HSE06 + spin-orbit coupling predicts that holes in Br2 O5 Sb4 (P2_1/c) has a Seebeck coefficient at 600 K and a carrier concentration of 1e+18 cm⁻³ of 595 μV/K, a Seebeck coefficient at 600 K and a carrier concentration of 1e+19 cm⁻³ of 400 μV/K, a Seebeck coefficient at 600 K and a carrier concentration of 1e+20 cm⁻³ of 227 μV/K and a Seebeck coefficient at 600 K and a carrier concentration of 1e+21 cm⁻³ of 103 μV/K.
r²SCAN predicts that Bi1 Er1 Se3 (P2_1/m) (remark: 4f levels left out) has a constant-volume temperature coefficient of the bandgap at 300 K of -0.31 meV/K, a zero-point vibrational correction to the bandgap without lattice expansion of -86 meV and a vibrational correction to the static bandgap at 300 K without lattice expansion of -152 meV.
r2SCAN + spin-orbit coupling predicts that ordered InAs0.5P0.5 (I-42d) (remark: The undoped crystal's own electrons and holes change the coefficient by 10 μV/K or more up to 10¹⁸ per cm³ at 600 K and up to 10¹⁹ at 900 K, and the second set's often at heavier doping and lower temperature too. Those values hang on the gap, and on giving electrons and holes the same relaxation time. r2SCAN usually makes a gap too narrow. HSE06 gives these bands a gap of 0.88 eV) has a S_a (undoped, 300 K) of -745 μV/K, a S_a (undoped, 600 K) of -354 μV/K, a S_a (undoped, 900 K) of -221 μV/K, an undoped c-axis Seebeck coefficient at 300 K of -744 μV/K, an undoped c-axis Seebeck coefficient at 600 K of -353 μV/K and an undoped c-axis Seebeck coefficient at 900 K of -220 μV/K.
r2SCAN + spin-orbit coupling gives electrons in Ag1 Ge1 O5 Sb1 (C2/c) (remark: The undoped crystal's own electrons and holes change the coefficient by 10 μV/K or more up to 10¹⁸ per cm³ at 900 K, and the second set's often at heavier doping and lower temperature too. Those values hang on the gap, and on giving electrons and holes the same relaxation time. r2SCAN usually makes a gap too narrow. HSE06 gives these bands a gap of 2.05 eV) a Seebeck coefficient at 600 K and a carrier concentration of 1e+18 cm⁻³ of -435 μV/K, a Seebeck coefficient at 600 K and a carrier concentration of 1e+19 cm⁻³ of -242 μV/K and a Seebeck coefficient at 600 K and a carrier concentration of 1e+20 cm⁻³ of -86 μV/K.
r²SCAN predicts that Na1 O3 Rb1 Ti1 (C2/c) (T/K = 600) has a median mean free path of heat-carrying phonons of 2.9 nm, a median heat-carrier speed of 2.9 km s⁻¹ and a τ_median of heat-conducting phonons of 1.3 ps.
r²SCAN gives C1b MnAuSn a 1D u_rms(Mn) at 0 K of 0.048 Å, a 1D u_rms(Au) at 0 K of 0.034 Å and a 1D u_rms(Sn) at 0 K of 0.037 Å.
r2SCAN+rVV10 gives Ca3 S1 Te2 (P-3m1) an average on-site harmonic force constant for calcium of 72 N/m, an average on-site harmonic force constant for tellurium of 85 N/m and an average on-site harmonic force constant for sulfur of 68 N/m.
r²SCAN predicts that O1 Sb1 Y1 Zn1 (P4/nmm) (T/K = 300) has a cutoff frequency for 50% of the phonon heat transport of 51 cm^-1 and a cutoff frequency for 90% of the phonon heat transport of 373 cm^-1.
r2SCAN+rVV10 predicts that CuN3 (I41/amd) (remark: has imaginary modes) has a most negative phonon frequency of -138 cm^-1, a highest phonon frequency ω_max of 2203 cm^-1 and a maximum ω_LO(Γ) of 2203 cm^-1.
r2SCAN+U predicts that ZnCoF6 (R-3) has a mass-specific isochoric heat capacity at 298 K of 0.674 kJ/(kg K).
r²SCAN predicts that Cu2 O5 Sr3 (Immm) has an average on-site harmonic force constant for strontium of 129 N/m, an average on-site harmonic force constant for copper of 213 N/m and an average on-site harmonic force constant for oxygen of 129 N/m.
r2SCAN+rVV10 gives Hg3 Se2 Te1 (Cc) (remark: without LO-TO splitting) a highest Γ-point phonon frequency of 176 cm^-1.
HSE gives MgGa2Te4 (I-4) a high-frequency dielectric constant ε_∞ of 7.44, a refraction index of 2.73, a birefringence Δn of 0.065, a below-bandgap Fresnel reflectance of 0.215 and an α_e of 36.4 Å³ per formula unit.
r²SCAN gives Cs2K(CO3)2 (C2/m) (remark: may be too low, without LO-TO splitting) a highest phonon frequency ω_max of 1373 cm^-1.
r2SCAN + spin-orbit coupling predicts that electrons in Bi3 La1 S6 (P2_1/m) (remark: The undoped crystal's own electrons and holes change the coefficient by 10 μV/K or more up to 10¹⁸ per cm³ at 900 K, and the second set's often at heavier doping and lower temperature too. Those values hang on the gap, and on giving electrons and holes the same relaxation time. r2SCAN usually makes a gap too narrow. HSE06 gives these bands a gap of 1.32 eV) has a Seebeck coefficient at 900 K and a carrier concentration of 1e+18 cm⁻³ of -482 μV/K, a Seebeck coefficient at 900 K and a carrier concentration of 1e+19 cm⁻³ of -431 μV/K, a Seebeck coefficient at 900 K and a carrier concentration of 1e+20 cm⁻³ of -237 μV/K and a Seebeck coefficient at 900 K and a carrier concentration of 1e+21 cm⁻³ of -53 μV/K.
r²SCAN predicts that CuBSeS (I212121) has a mass-specific isochoric heat capacity at 298 K of 0.441 kJ/(kg K).